First-principles data

## (0001) ZrW7S16 surface [R3m]
r2SCAN+rVV10 results
surface energy σ: 0.21 J/m2

## (001) WCr2 surface [I4/mmm], ISPIN = 1
r²SCAN results
surface energy σ: 4.02 J/m2

## CaAu [Cmcm]
r²SCAN results
G-modulus: 20 GPa
modulus of elasticity in tension: 54 GPa

## SrSiF6 [R-3m]
r²SCAN results
cell volume per atom: 11.6 Å³/atom